crystal & space group & case & method & result \\
\hline
NbMoSn2S8 & Pmm2 & +2.25% biaxial strain in the (010) plane, other dimensions held & DFT (LDA) & density of states within about 0.4 eV of the Fermi energy 0.471 states/eV per atom \\
LiF & - & (001) biaxial strain, ε$_∥$ = +1%, ε$_⊥$ = 0 & DFT-PBE & strain-induced change in total energy 0.689 meV atom⁻¹; mean biaxial stress (tension positive) 1.516 GPa \\